Calculated properties

RPBE on r2SCAN+rVV10 geometries predicts that single Zr atom on freestanding h-BN monolayer with a 21.8° tilt grain boundary of pentagon-heptagon (5-7) pairs containing N-N bonds (remark: not checked against measurements; the highest hop lies on one face, not in the crossing; assumes that the spin changes freely) has a penetration barrier through the sheet from the most stable site of 4.32 eV.